DFT results

melt-quenched amorphous Al0.75Hf0.15Sr0.1O1.53 was studied in r²SCAN+rVV10 (remark: a learned potential made the glass), where its electronic dielectric constant equals 3.03 and its static dielectric constant equals 10.2.

Within r2SCAN, a-W0.57Cu0.43 (remark: a learned potential made the glass; the alloy has partly unmixed; some cells are partly ordered) is found to have a Kubo-Greenwood resistivity at 300 K of 151 μΩ cm.